First-principles data

compound; symmetry; case; functional; remark; result
TiAu4Zn3; P4/mmm; -; SG4; -; calculated band gap 0.00 eV
Zr2La2O7 pyrochlore; -; biaxial ε_∥ = -1%, (001) plane; HSE06; -; calculated band gap 5.62 eV
PdPtCo2; P4/mmm, tetragonal; -; r2SCAN; -; "density of states within about 0.2 eV of the Fermi level 0.785 states/eV per atom; spin polarisation near the Fermi level -63.64 %; elastic constant C11 416.1 GPa; elastic constant C12 73.11 GPa; elastic constant C13 149.8 GPa; elastic constant C33 301.4 GPa"
Ag3RhTiHf; P4mm, tetragonal; -; SCAN; -; net moment 0.11 μB/atom
CrPSiO; Pmc21; spins parallel; AM05; -; "density of states within about 0.4 eV of the Fermi level 0.470 states/eV per atom; spin polarisation near the Fermi level -12.81 %; largest spin moment on one atom 2.993 μB"
Ta4Nb7; P-1; -; PBEsol; -; energy of formation 0.00 eV/atom
Lu4Sb3Se; Pmm2; -; r2SCAN; -; volume 27.5 Å³/atom
Be2Si2NAs3; C2; -; DD-r2SCANH; -; "onset of strong absorption (10 per μm) 2.889 eV; reflectance at 589 nm 29.46 %; refractive index at 589 nm 3.374; extinction coefficient at 589 nm 0.039; refractive index at 193 nm 2.421; extinction coefficient at 193 nm 2.737"
FeCo4Ga3; Pmmm; -; MS-B86bl; doubtful; "density of states within about 0.2 eV of the Fermi level 0.390 states/eV per atom; spin polarisation near the Fermi level 30.18 %; largest spin moment on one atom 2.953 μB"
CSe2; Pnma, orthorhombic; -; rVV10; without LO-TO splitting; top optical phonon 1243 cm-1
Pt3NbS3Se5; P3m1, trigonal; [0001] axis strained uniaxially by +2.25%; r2SCAN; -; density of states within about 0.4 eV of the Fermi level 0.292 states/eV per atom
cubic perovskite ZnKF3; -; biaxial ε_∥ = +1.2%, (110) plane; GW (G₀W₀@PBE); -; calculated band gap 7.45 eV